According to r²SCAN on HSE06 geometries, interstitial Co adjacent to substitutional In in silicon (charge 0, spin 1, about C3v symmetry, nucleus: Co with 9 Si at 2.46 to 2.80 Å and 1 In at 2.57 Å, part of the defect and with the most spin) (remark: not checked against measurements) has a cobalt-59 electric quadrupole coupling constant eQV_zz/h of 9.48 MHz.
According to DD-PBE0 on HSE06 geometries, interstitial Co in zinc-blende SiGe (an ordered alloy, charge +1, spin 1, about Td symmetry, nucleus: Co with 4 Si at 2.45 to 2.46 Å and 6 Ge at 2.80 to 2.81 Å, part of the defect and with the most spin) (remark: not checked against measurements) has a cobalt-59 electric quadrupole coupling constant eQV_zz/h of 0.00 MHz.
According to DD-PBE0 on HSE06 geometries, a Co-on-Al substitution in aluminum nitride (charge 0, spin 2, about Cs symmetry, nucleus: Co with 4 N at 1.93 to 1.96 Å, part of the defect and with the most spin) (remark: not checked against measurements) has a cobalt-59 electric quadrupole coupling constant eQV_zz/h of 206 MHz.